Calculated properties

compound	symmetry	case	method	average nearest-neighbor distance ⟨d_NN⟩ [Å]	film thickness measured between the outermost atomic centers [Å]	separation of the closest pair of atoms [Å]
Pd2LaCaAs2(11-20) slab	P-3m1, trigonal	d_slab = 8.6 Å	r2SCAN meta-GGA	2.645	6.669	2.453
Si2C	I-4m2	(100) surface, 6.5 Å film	r2SCAN meta-GGA	1.922	5.572	1.821